- HF-covered hexagonal La$_{2}$O$_{3}$(0001) (0.8 HF per nm², starting from the bare surface), 1.20 nm² slab cell: r2SCAN+rVV10 (remark: a rebuilt layer, which a real surface needn't reach; from a provisional projection) mean ICOHP per F-La bond, added F with 3 La neighbors -2.46 eV, mean ICOBI per F–La bond, added F with 3 La neighbours 0.28